Calculated properties

DFT-r2SCAN predicts that N6Sr (P21/m, No. 11) (+0.5% uniaxial strain along [100]) has an onset of strong absorption (10 per μm) of 4.761 eV, a reflectance at 589 nm of 11.67 %, a refractive index at 589 nm of 2.038, an extinction coefficient at 589 nm of 0.000, a refractive index at 193 nm of 1.065 and an extinction coefficient at 193 nm of 2.538.
r2SCANh gives SNF (P-421c) (at 2 GPa) an onset of strong absorption (10 per μm) of 5.321 eV, a reflectance at 589 nm of 10.17 %, a refractive index at 589 nm of 1.936, an extinction coefficient at 589 nm of 0.000, a refractive index at 193 nm of 2.113 and an extinction coefficient at 193 nm of 0.977.
TASK predicts that Al2As5In4N (P3m1, No. 156) (at 3 GPa) (remark: doubtful: so small a gap may close between the k-points) has an onset of strong absorption (10 per μm) of 2.876 eV, a reflectance at 589 nm of 25.21 %, a refractive index at 589 nm of 3.000, an extinction coefficient at 589 nm of 0.212, a refractive index at 193 nm of 1.995 and an extinction coefficient at 193 nm of 2.455.
MVS gives AgCaSb (Pnma, No. 62) (+0.5% biaxial strain in the (001) plane) an onset of strong absorption (10 per μm) of 1.958 eV, a reflectance at 589 nm of 42.02 %, a refractive index at 589 nm of 4.522, an extinction coefficient at 589 nm of 0.842, a refractive index at 193 nm of 1.383 and an extinction coefficient at 193 nm of 1.667.
mBJ predicts that Ga3N8Y5 (C222, No. 21) (on the lattice of Sc5Ga3N8) has an onset of strong absorption (10 per μm) of 3.102 eV, a reflectance at 589 nm of 23.28 %, a refractive index at 589 nm of 2.857, an extinction coefficient at 589 nm of 0.143, a refractive index at 193 nm of 2.608 and an extinction coefficient at 193 nm of 1.023.
r2SCAN0 predicts that FeO3Sc (P4mm, No. 99) has an onset of strong absorption (10 per μm) of 5.863 eV, a reflectance at 589 nm of 11.24 %, a refractive index at 589 nm of 2.009, an extinction coefficient at 589 nm of 0.000, a refractive index at 193 nm of 2.403 and an extinction coefficient at 193 nm of 0.425.
r2SCAN+D4 predicts that Bi2OYb4 (I4/mmm, No. 139) has an onset of strong absorption (10 per μm) of 1.795 eV, a reflectance at 589 nm of 34.30 %, a refractive index at 589 nm of 3.608, an extinction coefficient at 589 nm of 0.857, a refractive index at 193 nm of 1.358 and an extinction coefficient at 193 nm of 1.970.
r2SCAN+D3(BJ) predicts that ZnSiO3 (Pnma) has an onset of strong absorption (10 per μm) of 6.280 eV, a reflectance at 589 nm of 9.706 %, a refractive index at 589 nm of 1.905, an extinction coefficient at 589 nm of 0.000, a refractive index at 193 nm of 2.224 and an extinction coefficient at 193 nm of 0.172. When ZnSiO3 (amorphous) is measured, the refractive index is 1.65 (at 589 nm).
HSE06+D3(BJ) gives ordered In0.25Al0.75Se (P63mc, No. 186) (on the lattice of InAl3Te4) an onset of strong absorption (10 per μm) of 2.907 eV, a reflectance at 589 nm of 20.36 %, a refractive index at 589 nm of 2.640, an extinction coefficient at 589 nm of 0.105, a refractive index at 193 nm of 1.722 and an extinction coefficient at 193 nm of 1.828.
DFT-HSE06 gives In2Al6Sb5As3 (P3m1) (-1.5% biaxial strain in the (0001) plane) (remark: doubtful: the run may have ended in a false, metastable or unconverged electronic or spin state) an onset of strong absorption (10 per μm) of 2.721 eV, a reflectance at 589 nm of 31.98 %, a refractive index at 589 nm of 3.594, an extinction coefficient at 589 nm of 0.173, a refractive index at 193 nm of 1.132 and an extinction coefficient at 193 nm of 2.489.
MS0 predicts that Mg3OSe2 (Immm, No. 71) has an onset of strong absorption (10 per μm) of 4.267 eV, a reflectance at 589 nm of 17.37 %, a refractive index at 589 nm of 2.429, an extinction coefficient at 589 nm of 0.008, a refractive index at 193 nm of 2.917 and an extinction coefficient at 193 nm of 1.682.
r2SCAN+D4 predicts that nitrogen (C2221, No. 20) (at 2 GPa) has an onset of strong absorption (10 per μm) of 8.283 eV, a reflectance at 589 nm of 3.695 %, a refractive index at 589 nm of 1.476, an extinction coefficient at 589 nm of 0.000, a refractive index at 193 nm of 1.635 and an extinction coefficient at 193 nm of 0.000. In the lab, N2 (solid) at ambient pressure shows a refractive index of 1.22 (at 488 nm, 60 K).
DFT-HSE06 predicts that KNbO6Sc2 (R3, No. 146) has an onset of strong absorption (10 per μm) of 5.342 eV, a reflectance at 589 nm of 11.78 %, a refractive index at 589 nm of 2.045, an extinction coefficient at 589 nm of 0.000, a refractive index at 193 nm of 2.695 and an extinction coefficient at 193 nm of 0.650.
DFT-HSE06 predicts that Ba3As2S8 (P-3m1) (-0.75% biaxial strain in the (0001) plane) has an onset of strong absorption (10 per μm) of 3.970 eV, a reflectance at 589 nm of 16.58 %, a refractive index at 589 nm of 2.374, an extinction coefficient at 589 nm of 0.000, a refractive index at 193 nm of 2.911 and an extinction coefficient at 193 nm of 1.274.
DFT-r2SCAN gives molybdenum trioxide-II (+4.5% shear strain between [100] and [010]) an onset of strong absorption (10 per μm) of 3.349 eV, a reflectance at 589 nm of 20.56 %, a refractive index at 589 nm of 2.659, an extinction coefficient at 589 nm of 0.000, a refractive index at 193 nm of 1.613 and an extinction coefficient at 193 nm of 1.303. As measured, unstrained MoO3 (Pnma) has a refractive index of 2.3.
DFT-PBEsol predicts that LaSc3O6 (R-3) has an onset of strong absorption (10 per μm) of 4.304 eV, a reflectance at 589 nm of 14.69 %, a refractive index at 589 nm of 2.243, an extinction coefficient at 589 nm of 0.000, a refractive index at 193 nm of 2.373 and an extinction coefficient at 193 nm of 1.083.
DFT-PBEsol predicts that F5GaGe (C2/c, No. 15) has an onset of strong absorption (10 per μm) of 4.369 eV, a reflectance at 589 nm of 7.280 %, a refractive index at 589 nm of 1.739, an extinction coefficient at 589 nm of 0.000, a refractive index at 193 nm of 1.959 and an extinction coefficient at 193 nm of 0.478.
DFT-HSE06 gives Al3As7Ga2In2 (R3m, No. 160) an onset of strong absorption (10 per μm) of 2.558 eV, a reflectance at 589 nm of 32.73 %, a refractive index at 589 nm of 3.662, an extinction coefficient at 589 nm of 0.204, a refractive index at 193 nm of 1.719 and an extinction coefficient at 193 nm of 2.929.
DFT-r2SCAN predicts that Ba2F6Zn (I4/mmm, No. 139) has an onset of strong absorption (10 per μm) of 7.123 eV, a reflectance at 589 nm of 5.249 %, a refractive index at 589 nm of 1.594, an extinction coefficient at 589 nm of 0.000, a refractive index at 193 nm of 1.792 and an extinction coefficient at 193 nm of 0.000.
DFT-PBEsol gives ordered Ba0.5Ca0.5Al2O4 (Pm, No. 6) (-2.25% biaxial strain in the (100) plane) an onset of strong absorption (10 per μm) of 5.482 eV, a reflectance at 589 nm of 10.00 %, a refractive index at 589 nm of 1.925, an extinction coefficient at 589 nm of 0.000, a refractive index at 193 nm of 2.267 and an extinction coefficient at 193 nm of 0.345.
DFT-r2SCAN predicts that ordered GaP0.6As0.4 (C2, No. 5) has an onset of strong absorption (10 per μm) of 2.660 eV, a reflectance at 589 nm of 32.47 %, a refractive index at 589 nm of 3.646, an extinction coefficient at 589 nm of 0.114, a refractive index at 193 nm of 1.485 and an extinction coefficient at 193 nm of 2.962.
TPSSh predicts that Ba5OSb2Se (P4/mmm, No. 123) has an onset of strong absorption (10 per μm) of 1.939 eV, a reflectance at 589 nm of 28.64 %, a refractive index at 589 nm of 3.155, an extinction coefficient at 589 nm of 0.650, a refractive index at 193 nm of 1.578 and an extinction coefficient at 193 nm of 1.623.
DFT-HSE06 predicts that Ca2HgSn (Fm-3m, No. 225) has an onset of strong absorption (10 per μm) of 0.422 eV, a reflectance at 589 nm of 66.88 %, a refractive index at 589 nm of 1.929, an extinction coefficient at 589 nm of 3.837, a refractive index at 193 nm of 0.718 and an extinction coefficient at 193 nm of 1.641.
DFT-HSE06 gives Li2Na2O2S2Ti (C2/m, No. 12) an onset of strong absorption (10 per μm) of 2.812 eV, a reflectance at 589 nm of 21.45 %, a refractive index at 589 nm of 2.691, an extinction coefficient at 589 nm of 0.281, a refractive index at 193 nm of 2.143 and an extinction coefficient at 193 nm of 0.973.